Computed values

Calculations on the removal of one surface atom as InF3(g) on fluorine-modified amorphous InGaZnO4 (bare starting surface, 3.4 substitutions/nm², each replacing one O with 2 F) (periodic surface cell, 1.16 nm² in area) with HSE06//r2SCAN+rVV10 (remark: not checked against measurements; a rebuilt layer, which a real surface needn't reach; an upper bound; one patch of a glass that a learned potential made) yield a removal energy of the most easily removed site found, with surface species providing any ligands of 4.21 eV. With r2SCAN with half a core hole, we obtain for an O atom (neighbours Zn at 1.92 Å (which has 4 O), Ga at 1.92 Å (4 O), Ga at 1.97 Å (5 O), In at 2.28 Å (6 O)) in amorphous indium gallium zinc oxide with an atomic ratio of In:Ga:Zn = 2:3:1 (pristine, quenched model 6, 1 eV broadening, energies calibrated against the measured ZnO peak) (remark: such values missed their lab check; a learned potential made the glass) an O K-edge absorption threshold (taken at a cross-section of 0.25 Mb) of 533.01 eV, a center of mass of the O K-edge XAS spectrum between 528 and 548 eV of 539.13 eV, an O K-edge XAS peak position (1st of 2 peaks) of 535.3 eV and an energy position of oxygen K-edge XANES peak 2 of 2 of 539.6 eV. With r2SCAN+rVV10, we obtain for a C atom (in C2H5OSb; bonded to 3 H and C) of the adsorbed product of the step O-H* + O-Sb(OEt)2* → (O)2Sb(OEt)* + EtOH (earlier: Sb(OEt)3 binds at O-H and loses OEt as EtOH) on a-SiO2 with OH coverage of 4.1 nm⁻² (adsorbate coverage of 0.69 per nm²) (remark: one small patch, and a learned potential made the glass; the surface is metastable, as it has a lower form; the product may have lower forms) a bond distance R(C–H) of 1.09 angstrom, a carbon–carbon bond length of 1.51 angstrom and a height above the topmost non-hydrogen atom of the adsorbate-free surface of 2.8 angstrom. Calculations on the reaction Si3H8* → SiH3SiH2SiH2* + H* on Co/Si-terminated CoSi(100) precovered with 1.3 iPr-amd per nm² (1.56 nm² cell, iPr-amd: N,N'-diisopropylacetamidinate) with RPBE//rev-vdW-DF2 (remark: no saddle, as the path falls straight to the products) yield a proposed-path E_max relative to infinitely separated product adsorbates of 0.18 eV and an energy of the highest point on the proposed path relative to the gas-phase reactant of -0.89 eV. Calculations on the reaction Cu(iPr-amd)* → Cu(CH3CH(CH3)NC(CH2)NCH(CH3)CH3)* + H* on Al/Cu-terminated η2-CuAl(001) (axes b < c < a) (iPr-amd: N,N'-diisopropylacetamidinate) with RPBE//rev-vdW-DF2 yield an intrinsic activation energy of the surface step, from the adsorbed reactant of 1.60 eV and an E_TS relative to the gas-phase reactant of -1.06 eV. With LAK with a full core hole on r2SCAN geometries, we obtain for an O atom (neighbours Zn at 1.95 Å (which has 4 O), Zn at 1.97 Å (4 O), Zn at 2.00 Å (4 O), Zn at 2.14 Å (4 O)) in a-GaZnO (Ga:Zn = 1:5) (pristine, quenched model 5, 1 eV broadening, energies calibrated against the measured ZnO peak) (remark: such values missed their lab check; a learned potential made the glass) an O K-edge absorption threshold (taken at a cross-section of 0.25 Mb) of 531.68 eV, a center of mass of the O K-edge XAS spectrum between 528 and 548 eV of 538.50 eV, an O K-edge XAS peak position (1st of 4 peaks) of 533.7 eV, an energy position of oxygen K-edge XANES peak 2 of 4 of 537.5 eV, an energy of the 3rd of 4 absorption maxima at the oxygen K edge of 541.2 eV and an O K-edge XANES peak energy (peak 4 of 4) of 543.1 eV. With LAK on r2SCAN geometries, we obtain for an O atom (bonded to 1 In and 3 Zn; to 4 Zn without the defect; 3.24 Å from the defect) at interstitial H (charge -1; as a hydroxyl; nearest metals Zn at 2.4 Å, Zn at 2.4 Å, In at 2.6 Å, In at 2.7 Å and Zn at 2.7 Å) in amorphous In-Zn oxide (In:Zn = 1:2) (remark: such values missed their lab check; a learned potential made the glass; it may ionize in a larger cell; metals trap two of the electrons, and in HSE06 such forms are almost never as stable as charge +1; includes a lasting rearrangement of the glass) a ¹⁷O QCC (C_Q) of -2.91 MHz. With DFT (LDA), we obtain for NaCl-type AlN with 25% Mg and 25% Ge substitution on the cation sublattice (relaxed lattice parameters and positions (zero stress), one Al24Mg12Ge12N48 SQS, no configurational averaging) (remark: the same calculation in r2SCAN+rVV10 missed its lab check) a ΔE relative to wurtzite of 245.2 meV per formula unit. Calculations on the first intermediate in the aqueous cleavage of the Ti-N bond of TiF3-NH2 (a cluster model of the oxidised surface of a nitride of Ti) by H3PO4 (3 further explicit waters, etchant at 1 mol/L, a path on which the metal first binds the new group; at this point: with the bond whole and a new group other than water on the metal) with ωB97M-V/SMD//B3LYP-D4 yield a Wiberg bond order (WBO) of the titanium–nitrogen bond to the leaving group of 0.40, a net atomic charge of the titanium centre from intrinsic atomic orbitals of 1.60 e and an IAO partial charge of the leaving nitrogen atom of -0.78 e. Calculations on an In atom (with a share of the trapped electrons; neighbours O at 2.14, 2.18, 2.26 and 2.41 Å; nearest metal In at 2.93 Å; 2.09 Å from the defect) at an O vacancy (charge 0; the missing O was bonded to 2 In and 1 Zn; nearest metals In at 2.0 Å, In at 2.1 Å, Zn at 2.6 Å, Zn at 2.8 Å and Zn at 3.4 Å) in a-InZnO (In:Zn = 1:3) with DFT-r2SCAN (remark: such values missed their lab check, which had only other elements; a learned potential made the glass; it may ionize in a larger cell) yield a C_Q (e²qQ/h) of ¹¹⁵In of 174 MHz and a η (EFG) of 0.72. Calculations on Br diffusing interstitially in rhombohedral perovskite LaAlO3 (path: the lowest for long-range travel, charge +1) with DFT-HSE06 (remark: rough, as the host's stress is far from linear; a rival form or path lies close; an unconfirmed saddle; depends on the cell's size; not checked against measurements) yield a ΔP_min, lowest principal value of the transition-state elastic dipole tensor less the orientational average of the ground-state one (P > 0 for expansion) of -13.0 eV, a second-largest eigenvalue of the migration dipole tensor P_sad − ⟨P_gs⟩, ground state averaged over its orientations, positive sign for dilation of -5.4 eV and a largest principal value of the saddle-point elastic dipole tensor relative to the orientationally averaged ground-state dipole tensor (positive for lattice expansion) of 18.0 eV. With HSE06 at r2SCAN's lattice, we obtain for a vacancy of O next to interstitial H in cubic Sc2O3 (space group Ia-3) (charge 0, C1 symmetry, local vibrational mode: the highest of 2) (remark: the H fills the vacancy) a ν_harm of 1327 cm-1. Calculations on vacancy-mediated migration of Au in NiSi2 (space group Fm-3m, #225) (at a Si lattice site with a paired Si vacancy, rich limits bounded by the pure elements or by spontaneously forming vacancies, no competing compounds included) with DFT-r2SCAN (remark: this method missed its lab check; diffusion in real samples may be far faster) yield an activation energy for diffusion including vacancy formation in the nickel-rich limit of 1.61 eV and an activation energy for diffusion including vacancy formation in the silicon-rich limit of 1.78 eV. Calculations on the reaction O-GaEt2* + H2O → O-GaEt(OH)* + C2H6 (co-reactant's ligand exchange; following O-H* + GaEt3 → O-GaEt2* + C2H6; the grafted Ga is bonded to one O and one OH of the surface) on hydroxylated α-Al2O3(0001) surface bearing 15.3 bridging OH per nm² (simulation box cross-sectional area: 1.37 nm2) with rev-vdW-DF2//r2SCAN+rVV10 (remark: r2SCAN+rVV10 missed its lab check on barriers) yield an activation energy from the adsorbed state of 1.05 eV, a transition state energy E_TS referenced to the non-interacting reactants of 0.41 eV and an E(TS) − E(adsorbed products) of 1.76 eV. Calculations on AlHCl2* dissociating to AlCl2* + H* on Al/Cu-terminated θ-CuAl2(101) with optB88-vdW//rev-vdW-DF2 (remark: the same calculation in rev-vdW-DF2 missed its lab check) yield an intrinsic activation energy of the surface step, from the adsorbed reactant of 0.16 eV and an E_TS relative to the gas-phase reactant of -1.27 eV. Calculations on the dissociation of adsorbed CH3CH2I into adsorbed C2H5 and I on PF3-precovered Ir(111) (2.9 PF3 per nm²) (slab area 1.03 × 10⁻¹⁴ cm² per cell) with harmonic transition-state theory on r2SCAN+rVV10//rev-vdW-DF2 (remark: the same calculation in rev-vdW-DF2 missed its lab check on clean surfaces' barriers) yield a log10 of the forward rate coefficient in s⁻¹ at 200 °C of 6.6, a log10 of the forward rate coefficient in s⁻¹ at 300 °C of 7.6, a log10 of the forward rate coefficient in s⁻¹ at 400 °C of 8.4 and a common logarithm of the rate constant of the back reaction in s⁻¹ per site, at 300 °C and unit coverages of -4.3.